Simulation summary

Ni on the Al sublattice at the Σ5 (310)[001] symmetric tilt GB of θ-phase CuAl2, Al substitutional site, 2.0 Å off the boundary plane, 1 solute/0.91 nm² by DFT (r2SCAN) (remark: not checked against measurements) → energy change on moving the solute from a substitutional site in bulk CuAl2 to the segregation site -0.26 eV